{"compound": "orthorhombic C5H7Cl2N5", "space_group": "Pnma", "method": "rVV10", "electron effective mass [mₑ]": 2.24}